Calculated properties

Crystal & Space group & System & Theory & Remark & Result \\
\hline
Al1 P1 Zr3 & Cmcm & - & r²SCAN & - & DOS near E$_{F}$ (about ±0.2 eV) 0.716 states/eV per atom; VRH shear modulus G 50.27 GPa; Young's modulus E in the Hill approximation 131.5 GPa; ν$_{H}$ 0.308; polycrystalline longitudinal elastic wave velocity v$_{l}$ 5.828 km/s; isotropic aggregate V$_{S}$ 3.069 km/s \\
Cu1 Hf6 Se1 Te1 & P$\bar{6}$ & - & HSE06 & - & DOS near E$_{F}$ (about ±0.2 eV) 0.369 states/eV per atom \\
PdPt4 & C2/m & at 8 GPa & LDA (VWN) & - & DOS near E$_{F}$ (about ±0.2 eV) 1.811 states/eV per atom \\
Ti2GaC & R3m & - & r²SCAN & - & DOS near E$_{F}$ (about ±0.2 eV) 0.293 states/eV per atom; average Fermi velocity 4.810 10⁵ m/s; VRH shear modulus G 112.7 GPa; Young's modulus E in the Hill approximation 269.6 GPa; elastic stiffness c11 321.8 GPa; elastic stiffness c12 73.87 GPa \\
Al1 Ga4 La2 Li3 & P$\bar{4}$m2 & - & r²SCAN & - & DOS near E$_{F}$ (about ±0.2 eV) 0.545 states/eV per atom \\
P1 Sc5 Se4 & I4/m & - & vdW-DF-cx & - & DOS near E$_{F}$ (about ±0.2 eV) 0.501 states/eV per atom \\
Al1 As2 Ga3 N2 & Pm & +2% biaxial strain in the (001) plane & HSE06 & - & DOS near E$_{F}$ (about ±0.2 eV) 0.008 states/eV per atom \\
PtCu6Tl & P-6m2 & - & PBEsol & doubtful & DOS near E$_{F}$ (about ±0.2 eV) 0.325 states/eV per atom \\